Computed values

formula  symmetry  theory  formation energy from the elements [eV/atom]
HfTiPd4  C2/m  r²SCAN  -0.72